Simulation summary

## NiCu2 (P-3m1), (0001) surface, 6.1 Å film
r2SCAN meta-GGA results
mean distance to the closest neighbouring atom: 2.477 Å
film thickness measured between the outermost atomic centers: 4.033 Å
shortest interatomic distance: 2.477 Å

## ε-dititanium nitride(101), film thickness 7.7 Å
r2SCAN meta-GGA results
mean distance to the closest neighbouring atom: 2.026 Å
film thickness measured between the outermost atomic centers: 6.139 Å
shortest interatomic distance: 1.996 Å

## intermetallic AuAgCuIn3(110) (C2/m, no. 12), film thickness 4.7 Å
r2SCAN meta-GGA results
mean distance to the closest neighbouring atom: 2.703 Å
film thickness measured between the outermost atomic centers: 3.227 Å
shortest interatomic distance: 2.479 Å

## intermetallic Ta4Nb5Rh(101) (P4/mmm, no. 123), film thickness 9.6 Å
r2SCAN meta-GGA results
mean distance to the closest neighbouring atom: 2.726 Å
film thickness measured between the outermost atomic centers: 8.651 Å
shortest interatomic distance: 2.650 Å

## strontium silicide (Sr5Si4) (C2/m, no. 12), (010) slab, film thickness 9.6 Å
r2SCAN meta-GGA results
mean distance to the closest neighbouring atom: 2.838 Å
film thickness measured between the outermost atomic centers: 7.802 Å
shortest interatomic distance: 2.365 Å

## intermetallic InAl2(11-20) (P-3m1, no. 164), film thickness 6.0 Å
r2SCAN meta-GGA results
mean distance to the closest neighbouring atom: 2.829 Å
film thickness measured between the outermost atomic centers: 5.147 Å
shortest interatomic distance: 2.714 Å

## MnPt2Cu6 (C2/m), (100) surface, 15.8 Å film
GGA-PBEsol results
remark: not the ground state
mean distance to the closest neighbouring atom: 2.524 Å
film thickness measured between the outermost atomic centers: 14.97 Å
shortest interatomic distance: 2.494 Å

## W2S3Se (Cm, no. 8), 2D sheet, layer number N = 1
rev-vdW-DF2 results
mean distance to the closest neighbouring atom: 2.434 Å
thickness between the outermost atoms: 3.312 Å
lattice parameter a: 3.201 Å
lattice parameter b: 5.538 Å

## Ba2CuP2O8, (001) film, about 13 Å thick, with S for the outermost O
GGA-PBEsol results
mean distance to the closest neighbouring atom: 1.821 Å
thickness between the outermost atoms: 13.00 Å
distance from a substituted site to the nearest host atom in the film: 1.974 Å

## intermetallic Y5ScAl4(110) (P4/mmm, no. 123), film thickness 10.1 Å
r2SCAN meta-GGA results
mean distance to the closest neighbouring atom: 3.093 Å
film thickness measured between the outermost atomic centers: 8.076 Å
shortest interatomic distance: 3.003 Å

## intermetallic Mg5In4Al(110) (P4/mmm, no. 123), film thickness 6.8 Å
r2SCAN meta-GGA results
mean distance to the closest neighbouring atom: 3.031 Å
film thickness measured between the outermost atomic centers: 4.835 Å
shortest interatomic distance: 2.775 Å

## VAlO3 (P21/m), (001) surface, 14.0 Å film
HSE06 hybrid DFT results
remark: not the ground state
mean distance to the closest neighbouring atom: 1.835 Å
film thickness measured between the outermost atomic centers: 12.97 Å
shortest interatomic distance: 1.704 Å

## MgCd4Se2Te3 (R3m), (11-20) surface, 8.9 Å film
HSE06 hybrid DFT results
mean distance to the closest neighbouring atom: 2.688 Å
film thickness measured between the outermost atomic centers: 7.540 Å
shortest interatomic distance: 2.593 Å

## indium nickel oxide (InNiO3) (Pnma, no. 62), (001) slab, film thickness 10.2 Å
r2SCAN meta-GGA results
mean distance to the closest neighbouring atom: 1.952 Å
film thickness measured between the outermost atomic centers: 9.303 Å
shortest interatomic distance: 1.874 Å

## MoPAs (C2/m), (110) surface, 5.9 Å film
r2SCAN meta-GGA results
mean distance to the closest neighbouring atom: 2.408 Å
film thickness measured between the outermost atomic centers: 5.190 Å
shortest interatomic distance: 2.290 Å

## L21 MnCo2Al(110), film thickness 6.0 Å
GGA-PBEsol results
mean distance to the closest neighbouring atom: 2.391 Å
film thickness measured between the outermost atomic centers: 4.158 Å
shortest interatomic distance: 2.349 Å

## intermetallic Ti5Au2Al(100) (I4/mmm, no. 139), film thickness 8.0 Å
r2SCAN meta-GGA results
mean distance to the closest neighbouring atom: 2.750 Å
film thickness measured between the outermost atomic centers: 6.042 Å
shortest interatomic distance: 2.705 Å

## ZrSnSSe3 (Pmn21), sheet, 1 layer
r2SCAN+D3(BJ) results
mean distance to the closest neighbouring atom: 2.611 Å
thickness between the outermost atoms: 3.135 Å
lattice parameter a: 3.757 Å
lattice parameter b: 6.651 Å

## intermetallic Ti6CoCu(100) (I4/mmm, no. 139), film thickness 10.5 Å
r2SCAN meta-GGA results
mean distance to the closest neighbouring atom: 2.564 Å
film thickness measured between the outermost atomic centers: 8.494 Å
shortest interatomic distance: 2.349 Å

## strontium copper manganese telluride (SrCuMnTe3) (P21/m, no. 11), (001) slab, film thickness 9.0 Å
r2SCAN meta-GGA results
mean distance to the closest neighbouring atom: 2.811 Å
film thickness measured between the outermost atomic centers: 7.008 Å
shortest interatomic distance: 2.621 Å

## orthorhombic TiPd martensite(100), film thickness 9.1 Å
GGA-PBEsol results
mean distance to the closest neighbouring atom: 2.637 Å
film thickness measured between the outermost atomic centers: 6.852 Å
shortest interatomic distance: 2.607 Å

## intermetallic Ag2CuAl2(11-20) (R3m, no. 160), film thickness 4.3 Å
r2SCAN meta-GGA results
mean distance to the closest neighbouring atom: 2.574 Å
film thickness measured between the outermost atomic centers: 2.882 Å
shortest interatomic distance: 2.362 Å

## Zn3SSeTe(100) (Imm2, no. 44), film thickness 10.1 Å
HSE06 hybrid DFT results
mean distance to the closest neighbouring atom: 2.410 Å
film thickness measured between the outermost atomic centers: 8.844 Å
shortest interatomic distance: 2.292 Å

## niobium molybdenum sulfide (NbMo3S8) (Cm, no. 8), 2D sheet, layer number N = 1
r2SCAN+D3(BJ) results
mean distance to the closest neighbouring atom: 2.407 Å
thickness between the outermost atoms: 3.118 Å
lattice parameter a: 3.227 Å
lattice parameter b: 11.18 Å